Computed values

- gas-phase ion-pair dissociation e⁻ + BF(OH2) → B(OH2)⁺ + F⁻ + e⁻: r²SCAN-D4//ωB97X-D3(BJ) (remark: not checked against measurements; the neutral has a lower form) 0 K thermochemical limit for the reaction 10.63 eV
- Al [Fm-3m], cleavage through a sheet of Ir on Al sites in the (111) plane, 3.63 Ir per nm² or 1 per 4 primitive cells of the plane, neutral cell, cut between atomic planes 2.30 Å apart, with Ir on the relaxed surface after cleaving: r²SCAN Ir Bader charge -3.21 e, d_min(Ir-Al) 2.541 Å, height of iridium relative to the outermost substrate atom -0.32 Å
- EtSH adsorbed on fluorinated β-Ga2O3(010), with 2.9 terminal F and 8.7 bridging F per nm², adsorbed as the whole molecule, 0.73 per square nanometre: r²SCAN+rVV10 (remark: the surface is metastable, as it has a lower form; a bond of the surface opens) q_ads (Bader, net) 0.32 e, change in vacuum level on adsorption -0.71 eV
- the gas-phase ion-pair formation e⁻ + Ga(hfac) → Ga⁺ + hfac⁻ + e⁻, hfac: hexafluoroacetylacetonato: B2GP-PLYP-D3(BJ)//ωB97X-D3(BJ) (remark: not checked against measurements) 0 K thermochemical limit for the reaction 6.61 eV
- water-solvated [MoO2(C3H3O4)(OH)(H2O)] complex, distorted octahedral, singlet, ligand bound by 2 carboxyl O, protonated at carboxyl O; ligand, in any protonation state: malonate: B3LYP-D4/C-PCM with no outer waters maximum harmonic frequency ω_max 3791 cm-1
- KNb4O6 [P4/mmm], crystal structure from r2SCAN: r²SCAN + Boltzmann transport with a constant mean free path (remark: this method missed its lab check) ordinary Hall coefficient for B ∥ a and ωcτ ≪ 1 at 295 K (RH < 0 for electrons) 1.49 ×10⁻¹⁰ m³/C, normal Hall coefficient at 295 K in a weak magnetic field parallel to c (negative for n-type conduction) 2.34 ×10⁻¹⁰ m³/C, directional mean of the ordinary Hall coefficient for ωcτ ≪ 1 at 295 K (RH < 0 for electrons) 1.77 ×10⁻¹⁰ m³/C
- cation–anion co-doped tetragonal Hf0.5Zr0.5O2 (P42/nmc) with Nb on 6.25% of cation sites and N on 3.12% of anion sites, 0 GPa, Hf15Zr15Nb2O62N2 quasirandom supercell, single configuration: HSE06 (remark: not checked against measurements) minimum pseudocubic lattice parameter 5.068 Å, intermediate pseudo-cubic cell parameter 5.069 Å, maximum pseudocubic lattice parameter 5.212 Å
- adsorbate-free Si(001)-(2x1), band of the Si-H stretch of SiH bonded to Ge and two Si (one mode per cell) at the reacting site after the step SiH3CH3(g) → SiH2CH3* + H* (at the two atoms of one dimer (bare Si and bare Ge)), 2.4 nm² per periodic cell: r²SCAN+rVV10 (remark: the product may have lower forms) mean internuclear distance r of the bonds taking part in the stretch 1.492 Å, longitudinal Cartesian force constant between the bonded atoms 16.1 eV/Å²
- gas-phase reaction GeMe3(iPr) → GeHMe3 + propene: transition-state theory on ωB97M-V//PBE0-D3(BJ) (remark: not checked against measurements) lg(k∞/s⁻¹) at T = 200 °C -30.6, lg(k∞/s⁻¹) at T = 300 °C -22.9, lg(k∞/s⁻¹) at T = 400 °C -17.5
- m-Hf0.5Zr0.5O2 (111) slab in vacuum (P21/c, 5 cation layers), alternating Hf and Zr planes, 1 × (2 N substituted for 3 O) per 49 Å² cell on each surface: r²SCAN+rVV10 (remark: not checked against measurements) ⟨M–N⟩ bond length of 4-coordinated N at the lower-vacuum-level termination 2.14 Å, average Bader charge of N bonded to 4 cations at the surface with the lower vacuum level -1.70 e, ⟨M–O⟩ bond length of 2-coordinated O at the lower-vacuum-level termination 2.05 Å, average Bader charge of O bonded to 2 cations at the surface with the lower vacuum level -1.32 e, ⟨M–O⟩ bond length of 3-coordinated O at the lower-vacuum-level termination 2.18 Å, average Bader charge of O bonded to 3 cations at the surface with the lower vacuum level -1.35 e
- 4H-silicon carbide, N_C–O_i complex, lowest-energy configuration for each charge state: HSE06 (remark: not checked against measurements) lowest principal elastic dipole moment at charge +1 and EF = Ev (positive sign: defect expands the lattice) -4.0 eV, median eigenvalue of Pij for q = +1 and EF = Ev (positive = lattice expansion) 4.2 eV, highest principal component of the elastic dipole tensor, P_max (charge state +1, Fermi level at the valence band maximum, positive for expansion of the host) 29.4 eV
- aqueous conversion of [Pb(OH)2(H2O)2] (distorted seesaw, singlet) to [Pb(OH)2] (bent, singlet), balanced with H2O(l): PBE0-D3(BJ)/SMD//B3LYP-D4 with no outer waters (remark: not checked against measurements) standard Gibbs energy change (ΔG°, 25 °C) -7.8 kJ mol⁻¹
- a-InGaZnO4 at a low density of 5.53 g/cm³, O atom (neighbours Zn at 1.86 Å (which has 3 O), In at 2.03 Å (4 O), In at 2.19 Å (6 O); 2.82 Å from the defect) at an O vacancy (charge +2; the missing O was bonded to 2 In and 1 Ga; nearest metals In at 2.4 Å, In at 2.5 Å, Ga at 2.9 Å, Ga at 3.0 Å and Zn at 3.1 Å): LAK on r²SCAN geometries (remark: such values missed their lab check; a learned potential made the glass) ¹⁷O quadrupole coupling C_Q (eQV_zz/h) 5.86 MHz, η (EFG) 0.49
- Ni adatom on free-standing 1H-WSe2 monolayer with a WSe_6 vacancy, one W removed with all six nearest Se, adsorbed state, relaxed: r²SCAN+rVV10 (remark: this method missed its lab check) out-of-plane distance from the center plane of the sheet 0.00 Å
- H-transfer step from adsorbed NH2NH to the Cu(111) surface, NH2NH* → NHNH* + H*: harmonic transition-state theory on RPBE//rev-vdW-DF2 200 °C forward rate constant, log10(k/s⁻¹) 0.4, 300 °C forward rate constant, log10(k/s⁻¹) 2.8, 400 °C forward rate constant, log10(k/s⁻¹) 4.5, log10 of the reverse rate coefficient in s⁻¹ per surface site at 300 °C, for unit coverages of the reacting species 7.3
- hydroxylated monoclinic HfO2(-111), with 2.3 terminal OH and 2.3 bridging OH per nm², reaction O-H* + O-Hf(NEtMe)3* → (O)2Hf(NEtMe)2* + HNEtMe (later ligand exchange; following O-H* + Hf(NEtMe)4 → O-Hf(NEtMe)3* + HNEtMe; the grafted Hf is bonded to two O of the surface), 1.31 nm² cell: r²SCAN+rVV10 ΔZPE‡ -0.14 eV, zero-point correction to ΔE_rxn, to the separated products 0.00 eV